[HISS] Ni3Si (Pm-3m, cubic) (remark: without LO-TO splitting): highest zone-center phonon = 345 cm-1